{"formula": "LiSr3RhO6", "sg": "R-3c", "xc": "r2SCAN", "magnetic moment [μB per atom]": 0.2}
{"formula": "Sc2(CO3)3", "sg": "I2_13", "xc": "r2SCAN", "formation energy [eV per atom]": -2.3}
{"formula": "MnCr2V3(PO4)6", "sg": "P1", "xc": "r²SCAN+U", "formation energy [eV per atom]": -2.4}
{"formula": "C20H22O6", "sg": "C2", "xc": "r²SCAN+rVV10", "hole mass (along b) [m_e]": 42}
{"formula": "C12H36Br2P4Tc", "sg": "I-42m", "xc": "r²SCAN+rVV10", "nearest neighbours (C–H) [Å]": 1.09, "nearest neighbours (C–P) [Å]": 1.83, "nearest neighbours (Tc–P) [Å]": 2.41, "nearest neighbours (Tc–Br) [Å]": 2.62}
{"formula": "Dy2Cr2C3", "sg": "C2/m", "xc": "r2SCAN", "plasma frequency [eV]": 2.17, "rms Fermi velocity [×10⁵ m/s]": 2.49, "resistivity times mean free path [×10⁻¹⁶ Ω m²]": 27.0, "lowest plasma frequency [eV]": 1.57, "highest plasma frequency [eV]": 2.97, "resistivity times mean free path along best axis [×10⁻¹⁶ Ω m²]": 14.7}
{"formula": "NaHoPd6O8", "sg": "Pm-3", "xc": "r2SCAN", "field gradient Vzz (Na) [×10²¹ V/m²]": 0.00, "field gradient Vzz (Ho) [×10²¹ V/m²]": 0.00, "field gradient Vzz (O) [×10²¹ V/m²]": -11.8, "field gradient's asymmetry (O)": 0.00, "quadrupole coupling size (O) [MHz]": 7.32, "highest NQR line (O) [MHz]": 2.20}
{"formula": "RbAgHfTe3", "sg": "P2_1/m", "xc": "r²SCAN+rVV10", "distance to the next valence band [eV]": 0.27}
{"formula": "BaPd2P", "sg": "Cmmm", "xc": "r2SCAN", "volume [Å³ per atom]": 21}
{"formula": "Pr2Ir2O7", "sg": "Fd-3m", "xc": "HSE06", "remark": "4f levels left out", "calculated band gap [eV]": 0.7}
{"formula": "BaSr2Ag2Sn2", "sg": "R-3m", "xc": "r2SCAN", "sunlight absorbed by an opaque piece [%]": 55, "daylight through a 10 nm film [%]": 25, "width of hyperbolic range [eV]": 0.00, "mean interband ε2 from 800 to 2500 nm": 6.6}
{"formula": "C17H17O5P", "sg": "P2_1", "xc": "r²SCAN + spin-orbit coupling", "valence spin splitting [meV]": 0.00, "conduction spin splitting [meV]": 0.00}